Simulation summary

At the PBE level, SnSi2Ge3 [Cm] (Cm order) shows a ΔE relative to the Imm2 configuration of 14.54 meV/atom. At the PBE level, hafnium cobalt carbide (HfCo3C2) [P6/mmm] (same cell size and shape as HfCo3B2) shows a net magnetization of 0.00 μ_B/atom. At the PW91 level, ordered Ge0.5Si2.5N4 [Pm] shows a harmonic mean of the directional hole effective masses of 1.103 m_e. According to HSEsol, a sheet of Sn4S5Se3 (-0.5% uniaxial strain in its plane, at right angles to a shortest lattice vector) has a calculated direct gap Eg,dir of 1.715 eV. According to PET-OMat-S (machine-learned potential), the W-Ta compound WTa7 [P2/m] (remark: without LO-TO splitting) has an ω_max(Γ) of 154 cm-1. According to PBEsol, ordered AlSb0.25As0.75 [P-43m] (+1.5% isotropic strain within the (001) plane) has an atomic volume of 24.8 Å³/atom. At the AM05 level, PbCdSSe [Pmm2] (remark: doubtful: it includes the strain energy of another functional's geometry) shows a formation energy of -0.46 eV atom⁻¹. At the WC level, Ru2Co [P63/mmc] shows a near-Fermi-level density of states (DOS, window half-width ≈ 0.2 eV) of 0.978 states/eV per atom, a near-EF spin polarization of -3.90 % and a maximum site-projected spin moment of 1.200 Bohr magnetons. At the RPBE level, strontium lanthanum tin oxide (SrLa2SnO6) [P2_1/c] (at 1.5 GPa) shows a calculated direct gap Eg,dir of 2.086 eV. At the PBE level, FePd2Pt [Fmmm] (spins ferromagnetic) shows a cell parameter a of 5.521 Å, a lattice constant b of 7.626 Å, a c-axis lattice parameter of 11.20 Å, a crystal density of 13.06 g/cm^3 and a mean NN distance of 2.716 Å. According to r2SCAN, a sheet of GaS (remark: without LO-TO splitting) has an ω_max(Γ) of 364 cm-1. According to PBEsol, an atomically thin sheet of hafnium zirconium sulfide (Hf2ZrS6) (biaxial in-plane strain ε = +0.75%) has a harmonic mean of the directional hole effective masses of 0.243 m_e, an E_strained − E_unstrained of 1.068 meV/atom and an average in-plane stress (tensile positive) of 0.706 N/m.